First-principles data

* Mg3S2Se in Cc, monoclinic, neutral selenium-on-sulfur antisite (site 2 of 2), 72-atom cell: r2SCAN0 computed largest gap near EF 5.119 eV, computed E_LUMO − E_HOMO 5.119 eV
* MgZn4 in C2/m, monoclinic, neutral zinc-on-magnesium antisite, 30-atom cell: DFT-PBEsol electronic DOS in a window of about ±0.4 eV centered on the Fermi energy 0.306 states/eV per atom
* Y4SiAsS2 in P2/m, monoclinic, tin incorporated on the silicon sublattice, 1 in 4: DFT (LDA) electronic DOS in a window of about ±0.4 eV centered on the Fermi energy 0.249 states/eV per atom
* Mg2Hg3Zn2SbTe6 in P1, triclinic, close pair: DFT-PBEsol (remark: doubtful: the cells may differ in a second way, such as a distortion that only some of them made, so their differences needn't come from the stated change) pair binding energy (negative = bound) -0.275 eV
* MgIn2Se4 (magnesium indium selenide) in I-42m, tetragonal, (101)-oriented surface, 5.2 Å film: DFT-HSE06 computed band gap 2.27 eV
* CoPd, (10-10) film, about 9 Å thick ({211} on the underlying cubic axes), with Ir for the outermost Pd: DFT-PBEsol magnetic moment per atom 1.03 μB per atom
* Cs2TeCl4Br2 in I4/mmm, tetragonal, neutral bromine vacancy, 36-atom cell: DFT-HSE06 computed largest gap near EF 1.587 eV, computed E_LUMO − E_HOMO 1.587 eV, total spin magnetic moment of the cell 1 μ_B, largest atomic spin magnetic moment 0.343 μ_B
* LaCu2 in I41/amd, (100) surface, 11.9 Å film: DFT-HSE06 computed band gap 0.00 eV
* Pt2NiCu3 in I41/amd, tetragonal, (001)-oriented surface, 11.0 Å film: DFT-PBEsol surface energy per unit area 2.05 J m-2
* MgMnIn4Se8 in R3m, rhombohedral, sulfur incorporated on the selenium sublattice (next to 3 In and 1 Mg), 1 in 16: HSE12s (remark: not the ground state) total spin magnetic moment of the cell 10 μ_B, largest atomic spin magnetic moment 4.650 μ_B
* BaCdOSe in P63mc, hexagonal, copper incorporated on the cadmium sublattice, 1 in 8: DFT-PBEsol substitution energy E_sub 1.55 eV
* Fe2PdMn3Ni9 in Imm2, orthorhombic: PET-OMat-S (machine-learned potential) shear sound speed (polycrystalline) 2.801 km/s, Debye temperature ΘD from the average sound velocity 410.5 K